Within PBE+D3(BJ), potassium fluoride (KF) in Fm-3m is found to have an electron effective mass of 0.55 m_e.
Cu4InGa3O8 in P-3m1 (+0.75% shear, axes [11-20] and [0001]) was studied in DFT-PBEsol, where its electron effective mass equals 0.54 m_e.
Ge3Si13 in Cm (biaxial ε_∥ = +0.8%, (001) plane) was studied in DFT-PBEsol, where its electron effective mass equals 0.26 m_e.
In2GaAlS6 in P-6m2 (external pressure of 0.5 GPa) was studied in DFT-PBEsol, where its electron effective mass equals 0.10 m_e.
Within DFT-PBE, HTaO3 in R-3 is found to have an electron effective mass of 0.72 m_e.
Within PW91, Ga3PAs2 in I-4m2 is found to have an electron effective mass of 0.03 m_e.
SnSi11 in C2 (at the lattice parameters of GeSi11) was studied in DFT-PBE (remark: doubtful), where its electron effective mass equals 0.33 m_e.
Within DFT-PBEsol, MgZnSe2 in P3m1 is found to have an electron effective mass of 0.13 m_e.
Within DFT-PBEsol, rutile-type nickel difluoride (biaxial ε_∥ = -1.6%, (001) plane) is found to have an electron effective mass of 2.14 m_e.
WMoSe2Te2 in P-6m2 (+2.25% uniaxial strain along [1-100]) was studied in rVV10, where its electron effective mass equals 0.50 m_e.
rutile titania in P4_2/mnm was studied in GFN1-xTB (tight binding), where its electron effective mass equals 1.16 m_e. Measurements on TiO2 (anatase, I41/amd) find an electron mass of 1 m_e (smallest effective mass, slightly oxygen-deficient).
Within WC, SnGe3O8 in Cmmm (-4.5% uniaxial strain along [001]) is found to have an electron effective mass of 0.22 m_e.